Computed values

formula & symmetry & method & remark & formation energy per atom [eV per atom] \\
\hline
Na$_{2}$LiSbSe$_{4}$ & I$\bar{4}$ & r2SCAN & - & -0.88 \\
indium zirconium titanium nitride (InZr$_{4}$TiN$_{4}$) & Cm & LDA & doubtful: it includes the strain energy of another functional's geometry & -1.32 \\
TaNbFe4 & P-3m1 & MACE-MPA-0 (machine-learned potential) & - & -0.16 \\
Al2AsSb & R3m & r2SCAN & - & -0.40 \\
Ta$_{2}$W$_{4}$Mo intermetallic & R$\bar{3}$m & PBEsol & - & -0.12 \\
Ti4Pd4AgAu3 & Imm2 & PET-OMat-S (machine-learned potential) & - & -0.54 \\
Mg2ScZn & I4/mmm & LDA & doubtful: it includes the strain energy of another functional's geometry & -0.18 \\
Sr$_{2}$Ca$_{2}$Ga$_{3}$GeN$_{4}$ & Pm & MS-B86bl & doubtful: it includes the strain energy of another functional's geometry & -0.55 \\